MnNiPtAl (I-4m2) was studied in DFT (r2SCAN), where its maximum ρλ over the transport axes equals 15.7 ×10⁻¹⁶ Ω m² and its spin polarization of the current equals 47 %. Within DFT (r2SCAN), Ca2AgGa7 (P-4m2) is found to have a maximum ρλ over the transport axes of 64.2 ×10⁻¹⁶ Ω m². Mg4Ag2Al (R-3m) was studied in DFT (r2SCAN), where its maximum ρλ over the transport axes equals 13.4 ×10⁻¹⁶ Ω m². Within DFT (r2SCAN), BaYMg2Au4 (R-3m) is found to have a maximum ρλ over the transport axes of 32.1 ×10⁻¹⁶ Ω m². LaAu5In (P4/nmm) was studied in DFT (r2SCAN), where its maximum ρλ over the transport axes equals 16.0 ×10⁻¹⁶ Ω m². Pd8Pt2Ge (C2/m) was studied in DFT (r2SCAN), where its maximum ρλ over the transport axes equals 14.2 ×10⁻¹⁶ Ω m². Within DFT (r2SCAN), Hf2ZrNb (P4/mmm) is found to have a maximum ρλ over the transport axes of 10.5 ×10⁻¹⁶ Ω m². V2Pd9Cu (P4/mmm) was studied in DFT (r2SCAN), where its maximum ρλ over the transport axes equals 25.6 ×10⁻¹⁶ Ω m².